Simulation summary

Formula & Symmetry & System & Functional & Density of states within about 0.2 eV of the Fermi level [states/eV per atom] \\
\hline
trigonal HfTaN2 & P-3m1 & (10-10) surface plane, film 5.2 angstroms in thickness & r2SCAN+SOC & 0.343 \\